{"compound": "conversion of Si₂H₆* and I* into SiH₃SiH₂* and HI* over the silicon-terminated (101̄1) facet of hexagonal MoSi₂", "method": "rev-vdW-DF2", "remark": "this method missed its lab check; the surface itself rearranges", "transition-state energy relative to the separately adsorbed reactants [eV]": 1.47}